Simulation summary

a-InGaZnO (In:Ga:Zn = 1:3:6), Ga atom (neighbours O at 1.92, 1.92, 1.94, 1.95 and 1.97 Å; nearest metal Ga at 2.84 Å; 4.21 Å from the defect) at an O vacancy (charge +1; the missing O was bonded to 1 Ga and 3 Zn; nearest metals Ga at 1.6 Å, Zn at 2.0 Å, Zn at 2.0 Å, Zn at 2.6 Å and Zn at 3.5 Å)
functional: DFT-r2SCAN
remark: a learned potential made the glass; this form is never the stable one in HSE06
net s spin on the atom (in its PAW sphere): 0.002 electrons
net p spin on the atom (in its PAW sphere): 0.002 electrons
net d spin on the atom (in its PAW sphere): 0.002 electrons

H-free amorphous silicon oxycarbide (9% C) with one extra Mo atom, charge state q = +3, electron chemical potential at midgap, average over the cells' most stable sites
functional: DFT-r2SCAN
remark: not checked against measurements; the glass is a bond-switching model
solution energy (against bulk Mo): 7.79 eV
solution energy (against a free Mo atom): 2.18 eV

germanium-I, fluorine-oxygen pair (F_i–O_i), at the measured lattice, charge -1, atom: F with 4 Ge at 2.13 to 2.72 Å and 1 O at 2.63 Å, part of the defect
functional: HSE06 ΔSCF on r2SCAN geometries
remark: such values missed their lab check, which had only other elements; one k-point can split like atoms by about 0.3 eV
core-level F 1s binding-energy shift (relative to interstitial F at charge -1): 0.35 eV

elementary step MoO2(CH3)F* + * → MoO2F* + CH3* on Mo(110)
functional: harmonic transition-state theory on optB88-vdW//rev-vdW-DF2
remark: the same calculation in rev-vdW-DF2 missed its lab check on barriers
log10 of the forward rate constant in s⁻¹ (200 °C): 10.7
log10 of the forward rate constant in s⁻¹ (300 °C): 11.2
log10 of the forward rate constant in s⁻¹ (400 °C): 11.5
log10 of the backward rate constant in s⁻¹ (300 °C, per site at unit coverages): 5.4

bare wurtzite ZnO(10-10), ligand transfer O* + SF4 → O-SF3* + F*, which hands F to a top Zn atom (originally bonded to 3 O), 1.34 nm² cell
functional: HSE06-D3(BJ)//r2SCAN+rVV10
remark: not checked against measurements
adsorption energy before reaction (negative if bound): -1.27 eV
reaction energy (from the separated reactants to the product): -1.31 eV

a-InGaZnO (In:Ga:Zn = 2:1:1), Zn atom (neighbours O at 1.93, 1.94, 1.95 and 1.99 Å; nearest metal Zn at 2.73 Å), no defects, quench #1
functional: LAK ΔSCF on r2SCAN geometries
remark: not checked against measurements; a learned potential made the glass
core-level Zn 2p binding-energy shift (relative to its element's mean in the defect-free film): -0.37 eV

reactant complex of the gas-phase addition MoO2(acac)2 + H2O → MoO(acac)2(OH)2, singlet; acac: acetylacetonate
functional: ωB97X-D3(BJ)
entropy at 298 K and 1 bar relative to the separated reactants: -125.5 J/(mol K)
total Hirshfeld charge on the first reactant's atoms: 0.06 e

H interstitial near the nitrided SiO2/4H-SiC interface on the polar faces, 4.9 Å into the 4H-SiC from interface 1, the Si face, (0001), of 4H-SiC against nitrided SiO2, bonded to 1 C + 1 Si at charge +1, bonded to 4 Si at charge -1
functional: TASK
remark: one site in one model; its depth differs with its charge; the same calculation in HSE06 missed its lab check
effective correlation energy U (charge 0): -1.47 eV

Pca2₁ HfO2 with Gd on 6.25% and Nb on 6.25% of the cation sites, fully relaxed, single Hf28Gd2Nb2O64 SQS
functional: DFT (LDA)
mean static permittivity (at fixed strain): 22.4
static permittivity along the long axis a (at fixed strain): 20.0
static permittivity along b (at fixed strain): 25.0
static permittivity along the polar axis c (at fixed strain): 22.2

IrAl (Pm-3m, no. 221), Fe on Al's site at the antiphase boundary on (110), 1/2[1-11] shift, after a sideways translation away from the ideal geometry
functional: RPBE on r2SCAN geometries
remark: not checked against measurements
segregation energy (on the site nearest the fault plane, negative if bound): 0.123 eV
segregation energy (on the lowest site near the fault, negative if bound): 0.040 eV

hydrogen-passivated silicon (001) 2×1 surface with one Ga neighbour in the top layer, at the nearest equivalent site not bonded to the reaction site, reaction H* + H* → H2(g) (recombinative desorption) at the two atoms of one dimer (Si-H and Si-H), Ga with no H attached, in-plane cell area 2.36 nm2
functional: rev-vdW-DF2//r2SCAN+rVV10
remark: r2SCAN+rVV10 missed its lab check on barriers
activation barrier: 2.50 eV
reverse barrier (from the adsorbed products): 0.65 eV

amorphous Al2O3 with 7.2 OH per 100 Å² of surface, reaction O-H* + SiMe2(tBu)(NMe2) → O-SiMe2(tBu)* + HNMe2 (SiMe2(tBu)(NMe2) = (tert-butyl)(dimethylamino)dimethylsilane), surface cell area 1.11 nm²
functional: r2SCAN+rVV10
remark: one patch of a glass that a learned potential made; the slab has a lower form
length of the new Si-O bond in the product: 1.70 Å

4H-SiC (P63mc) with In on 2.78% of the C sites (1.3×10²¹ cm⁻³), periodic array of neutral dopants, site beside 4 Si (hexagonal), at the undoped r2SCAN lattice, site symmetry 3m, no spin-orbit coupling
functional: DFT-r2SCAN
remark: not checked against measurements
theoretical band gap of the undoped host: 2.605 eV

the sublimation Al2(OSiMe3)2H4(s) → Al2(OSiMe3)2H4(g), molecular crystal, space group C2/c, 2 formula units per primitive cell
functional: r2SCAN-D4//rev-vdW-DF2
remark: the same calculation in rev-vdW-DF2 missed its lab check on differences between like compounds
static sublimation energy (no vibrations): 119.1 kJ/mol
sublimation enthalpy at 298 K (estimated as the static energy minus 2RT): 114.2 kJ/mol
D4 dispersion part of the static sublimation energy: 57.5 kJ/mol

RuI2(CO)2 + CO dissociation channel of the isolated RuI2(CO)3 molecule
functional: r2SCAN-D4//ωB97X-D3(BJ)
remark: not checked against measurements
bond dissociation energy at 0 K: 1.26 eV

antipolar orthorhombic (Pbca) ZrO2 with Si on 12.5% of the cation sites, with the dopants filling adjacent cation planes in turn, normal to the polar phase's b axis, stress-free, Zr28Si4O64 cell
functional: DFT (LDA)
remark: not checked against measurements
shortest edge of the pseudocubic cell: 4.924 Å
middle edge of the pseudocubic cell: 5.031 Å
longest edge of the pseudocubic cell: 5.152 Å

clean (2 × 1) Si(001) surface, band of the scissor of SiH2 bonded to two Si (one mode per cell) at the reacting site after the step SiH2(g) → SiH2* (at the two atoms of one dimer (bare Si and bare Si)), 2.4 nm² surface cell
functional: r2SCAN+rVV10
remark: not checked against measurements; this method's intensities are noisy on Si and Ge, and weak ones by twofold or more; the product may have lower forms
infrared intensity (per cell, field normal to the surface): 61 km/mol

monoclinic hafnium dioxide, tin at the hafnium position, charge -1, spin 1/2, about C1 symmetry, nucleus: O with 3 Hf at 2.11 to 2.18 Å, 2.51 Å from the atom with the most spin
functional: DFT-HSE06
remark: this charge is never the stable one
net p spin on the atom (in its PAW sphere): 0.029 electrons

B-doped SiGe (F-43m, 7.3×10²⁰ cm⁻³, 3.12% of Si sites substituted), non-SOC calculation, ordered alloy host at its undoped r2SCAN lattice constants, periodic neutral impurity array
functional: HSE06 on r2SCAN geometries
remark: this method missed its lab check
theoretical change in the band gap on doping (between the host-like band edges): -0.037 eV

amorphous gallium zinc oxide with an atomic Ga:Zn ratio of 5:1, Ga atom (neighbours O at 1.88, 1.88, 1.90 and 2.28 Å; H at 1.61 Å; nearest metal Ga at 2.97 Å; 1.61 Å from the defect) at an O vacancy holding one H (charge +1; as H on metal; the missing O was bonded to 3 Ga; nearest metals Ga at 1.8 Å, Ga at 2.2 Å, Ga at 2.4 Å, Ga at 3.3 Å and Ga at 3.5 Å)
functional: HSE06 on r2SCAN geometries
remark: such values missed their lab check; a learned potential made the glass
quadrupole coupling C_Q of ⁷¹Ga: -12.9 MHz
field-gradient asymmetry η: 0.53

gas-phase abstraction Ni(EtCp)2 + H → Ni(cyclo[C(CH2CH2)CHCHCHCH])(EtCp) + H2
functional: transition-state theory with Eckart tunneling on r2SCAN-D4//ωB97X-D3(BJ)
remark: not checked against measurements; spin-contaminated; part of the path wasn't followed, so the barrier may be higher
log10 of the rate constant in cm³ molecule⁻¹ s⁻¹ (100 °C, high-pressure limit): -12.8
log10 of the rate constant in cm³ molecule⁻¹ s⁻¹ (200 °C, high-pressure limit): -12.5
log10 of the rate constant in cm³ molecule⁻¹ s⁻¹ (300 °C, high-pressure limit): -12.2
log10 of the rate constant in cm³ molecule⁻¹ s⁻¹ (400 °C, high-pressure limit): -12.0

thermal ALD of Ni2Si on Ni-terminated δ-Ni2Si(100) (axes b < a < c) from Ni(iPr-amd)2, then SiH4, then H2, doses: 10 Pa for 2 s then 100 Pa for 10 s then 100 Pa for 10 s, with 5 s purges, iPr-amd: N,N'-diisopropylacetamidinate
functional: a mean-field microkinetic model on optB88-vdW//rev-vdW-DF2 (worse than guessing on published processes)
remark: this model missed its lab check; growth from the precursor alone may be false; the model has no sink for the precursor's carbon, so any that stays limits growth; saturation is unsure, as dense layers rebuild the surface; unlimited, CVD-like growth from an endless supply of gas, off the film's composition, with solid C favoured; the amount may depend on the film's assumed reach
net Ni growth per cycle (200 °C): 80 atoms/nm²
net Si growth per cycle (200 °C): 160 atoms/nm²

single Cu adatom on 4H-SiC(0001), with one H on each top Si atom, unreacted with the surface
functional: HSE06+D3(BJ)//r2SCAN+rVV10
remark: the same calculation in r2SCAN+rVV10 missed its lab check
binding energy against the free atom (positive if bound): 0.46 eV

WN (tungsten mononitride) (Pm-3m, no. 221), silicon interstitial migration
functional: DFT-r2SCAN
remark: a structure wasn't relaxed in its final electronic state
Bader charge of Si (in the lowest state): 3.21 e
magnetic moment of Si (in the lowest state): 0.0 μB
relaxation volume (in the lowest state): 8.0 Å³
shortest Si-N distance (in the lowest state): 1.87 Å

gaseous ZnMe(tBu), name: (tert-butyl)(methyl)zinc
functional: binary-encounter-Bethe (BEB) theory on Hartree-Fock orbitals with an ωB97M-V threshold
remark: not checked against measurements
total electron-impact ionization cross section at 70 eV: 16.8 Å²
total electron-impact ionization cross section at 100 eV: 16.4 Å²
total electron-impact ionization cross section at 200 eV: 13.2 Å²
total electron-impact ionization cross section at 500 eV: 8.03 Å²
total electron-impact ionization cross section at 1000 eV: 4.98 Å²

gas-phase reaction SiEtCl3 → SiCl3 + Et
functional: a collision-limit estimate on ωB97M(2)//PBE0-D3(BJ)
remark: not checked against measurements
log10 of an upper bound on the high-pressure rate constant in s⁻¹ (200 °C): -22.9
log10 of an upper bound on the high-pressure rate constant in s⁻¹ (300 °C): -15.5
log10 of an upper bound on the high-pressure rate constant in s⁻¹ (400 °C): -10.2

a-SiO2 functionalized with OH at 4.1 groups/nm², O atom (in Cl4HOSi2; bonded to H and Si; donating an H bond to O) of the adsorbed product of the step O-Si(SiCl3)Cl2* + H2O → O-Si(SiCl3)Cl(OH)* + HCl (earlier: Si2Cl6 binds at O-H and loses Cl as HCl; SiCl3 = trichlorosilyl), surface concentration Γ = 0.69 nm⁻²
functional: r2SCAN ΔSCF on r2SCAN+rVV10 geometries
remark: its lab check passed, but had no case like this; one small patch, and a learned potential made the glass; the surface is metastable, as it has a lower form; the product may have lower forms
core-level O 1s binding energy (from the vacuum level of the adsorbate-free surface, calibrated to one measured line): 538.13 eV
core-level O 1s binding-energy shift (relative to the substrate's own line): -0.08 eV
initial-state part of the O 1s shift (relative to the substrate's own line): -0.29 eV
final-state (screening) part of the O 1s shift (relative to the substrate's own line): 0.21 eV

amorphous InGaZnO4 (a-InGaZnO4), Ga atom (bonded to 4 O; 3.75 Å from the defect) at an O vacancy (charge +2; the missing O was bonded to 2 In, 1 Ga and 1 Zn; nearest metals Zn at 2.5 Å, In at 2.5 Å, Ga at 2.7 Å, In at 2.8 Å and Zn at 3.1 Å)
functional: DFT-r2SCAN
remark: not checked against measurements; a learned potential made the glass; without the cell's charged background, about 0.2 eV higher per unit of positive charge; with the core hole its sign may differ
initial-state Ga 1s binding-energy shift (relative to its element's mean in the defect-free film): 0.03 eV
initial-state Ga 1s binding-energy shift (relative to the same atom without the defect): 0.09 eV

dissociative attachment reaction e⁻ + Zn(OAc)2(g) → Zn(OAc)⁻(g, rearranged) + OAc(g)
functional: B2GP-PLYP-D3(BJ)//ωB97X-D3(BJ)
remark: not checked against measurements
thermochemical threshold energy at 0 K: 2.62 eV

a-InGaZnO (In:Ga:Zn = 1:1:2), Ga atom (neighbours O at 1.83, 1.84 and 1.92 Å; H at 1.60 Å; nearest metal Ga at 2.97 Å; 1.6 Å from the defect) at an O vacancy holding one H (charge +1; as H on metal; the missing O was bonded to 1 In, 1 Ga and 1 Zn; nearest metals Ga at 1.6 Å, In at 2.1 Å, Zn at 2.4 Å, Zn at 3.2 Å and Zn at 3.3 Å)
functional: HSE06 on r2SCAN geometries
remark: such values missed their lab check; a learned potential made the glass
quadrupole coupling C_Q of ⁷¹Ga: 18.7 MHz
field-gradient asymmetry η: 0.55

zinc-blende gallium(III) arsenide, vacancy-hydrogen pair (v_Ga–H_i), charge 0, spin 1, about Cs symmetry, nucleus: Ga with 4 As at 2.45 to 2.47 Å, 2.45 Å from the atom with the most spin, mean of 2 alike
functional: PBEsol on HSE06 geometries
remark: the ground state is unsure; not a gapped ground state in this method; rough, as it's sensitive to the k-mesh; the isotropic part lacks core polarization
isotropic ⁶⁹Ga hyperfine coupling a: -4.03 MHz
axial ⁶⁹Ga hyperfine coupling b (A∥ = a + 2b): 2.94 MHz

Ni3Sn (Pmmn, no. 59), r2SCAN-relaxed structure, a < c < b
functional: r2SCAN + Boltzmann transport with a constant mean free path
remark: this method missed its lab check; the mean Hall coefficient's sign depends on the scattering that is assumed; the bands' parts of the mean Hall coefficient nearly cancel, so unequal scattering could change even its sign
ordinary weak-field Hall coefficient at 295 K (negative if electron-like) (field along a): -0.182 ×10⁻¹⁰ m³/C
ordinary weak-field Hall coefficient at 295 K (negative if electron-like) (field along b): -1.80 ×10⁻¹⁰ m³/C
ordinary weak-field Hall coefficient at 295 K (negative if electron-like) (field along c): 0.588 ×10⁻¹⁰ m³/C
ordinary weak-field Hall coefficient at 295 K (negative if electron-like) (averaged over directions): -0.465 ×10⁻¹⁰ m³/C